BMe3 adsorbed on β-Si3N4(0001) with 6.0 NH2 and 6.0 NH per nm², coverage 0.67 per nm², intact; RPBE-D3//r2SCAN+rVV10 (remark: not checked against measurements); adsorption energy E_ads (negative = exothermic): -0.87 eV
gas-phase abstraction pathway from AlCl3 + SiCl3 to AlCl2 + SiCl4; transition-state theory with Eckart tunneling on ωB97M-V//ωB97X-D3(BJ); log10 of the bimolecular rate constant in cm³/(molecule·s) at 100 °C (high-pressure limit): -20.7; log10 of the bimolecular rate constant in cm³/(molecule·s) at 200 °C (high-pressure limit): -19.5; log10 of the bimolecular rate constant in cm³/(molecule·s) at 300 °C (high-pressure limit): -18.7; log10 of the bimolecular rate constant in cm³/(molecule·s) at 400 °C (high-pressure limit): -18.1
reaction RuCp(CO)* → Ru(Cp)* + CO* on Ru(0001); harmonic transition-state theory on optB88-vdW//rev-vdW-DF2 (remark: the same calculation in rev-vdW-DF2 missed its lab check on barriers); decadic logarithm of the forward rate coefficient in s⁻¹ at 200 °C: 11.0; decadic logarithm of the forward rate coefficient in s⁻¹ at 300 °C: 11.4; decadic logarithm of the forward rate coefficient in s⁻¹ at 400 °C: 11.6; log10 of the reverse rate constant in s⁻¹ at 300 °C, per site at unit coverages: 9.2
Al3Ta [I4/mmm], Al-Ta divacancy, D022 structure; RPBE + transition-state theory with r2SCAN vibrations (remark: the same calculation in r2SCAN missed its lab check on diffusion in compounds; a lower path may exist); base-10 logarithm of the point-defect diffusivity (cm²/s) at 300 °C for migration within the basal plane: -21.4
orthorhombic AuSn2 [Pbca], structure optimized with r2SCAN, axes chosen so that c > b > a; r2SCAN meta-GGA; ⟨v_F⟩: 6.41 ×10⁵ m/s
gaseous InCl2(NHtBu), name: (tert-butylamido)dichloroindium; ωB97M-V without VV10//ωB97X-D3(BJ) (remark: not checked against measurements); mean static electronic polarizability ⟨α⟩: 18.2 Å3
rearranged form of α-cristobalite SiO2(101) with NH2, after replacing 0.6 NH2 per nm² by Cl, cell area 1.63 nm²; r2SCAN+rVV10 (remark: the surface is metastable, as it has a lower form); mean Bader charge of added Cl bonded to 1 Si: -0.80 e; ⟨d(Cl–Si)⟩ for added Cl bonded to 1 Si: 2.047 Å
(001) face of silicon (2×1 structure, rest of the surface covered with H), band of the rock of SiH3 bonded to Si (2 modes per cell) at the reacting site after the step Si2H6(g) → Si2H5* + H* (at the two atoms of one dimer (bare Si and bare Si)), simulation cell of 2.4 nm²; DFT (PBEsol) (remark: not checked against measurements; the product may have lower forms); I_IR per cell (E ⊥ surface): 9.4 km/mol